First-principles data

According to r2SCAN+rVV10, the reaction B-N + H2S → B-SH + H-N of one molecule with one B-N bond in sp²-hybridized amorphous BN (at one 1.42 Å bond picked as typical, with the attacked B bonded to 3 N, and the leaving N to 3 B at angles of 102° and 115° to the bond, with the molecule beside it, before it reacts) (remark: the glass is a bond-switching model) has a distance of the departing nitrogen atom from the attacked boron atom of 1.42 angstrom, a r(B_attacked–S_molecule) of 3.87 angstrom, a r(S_mol···H_transferred) of 1.35 angstrom and a leaving N–transferred H separation of 3.07 angstrom.